AgRb2SbCl6 (Fm-3m, No. 225), (111)-plane biaxial strain: +1.2% by PET-MAD-S 1.6 (machine-learned potential) => volume 30.3 Å³/atom
Al8NiCuTa2 (P4/mmm, No. 123) by PBEsol => volume 18.4 Å³/atom